DFT results

r2SCAN gives Sc3Pd4Zn4 (Immm) a volume of 17 Å³ per atom.